Q: What does r2SCAN-D4//ωB97X-D3(BJ) give for gaseous HfF4(CO) (name: carbonyltetrafluorohafnium) (remark: not checked against measurements; DFT may falsely share the charge between the ion's pieces)?
A: The adiabatic ionisation potential (AIP) for forming the cation as weakly bound fragments is 12.02 eV.

Q: What does B2GP-PLYP-D3(BJ)//ωB97X-D3(BJ) give for gaseous VCl3(NHMe) (name: trichloro(methylamido)vanadium) (remark: not checked against measurements; the double hybrid and the other functionals disagree; spin-contaminated; the ion is at best metastable)?
A: The adiabatic ionization potential is 7.09 eV.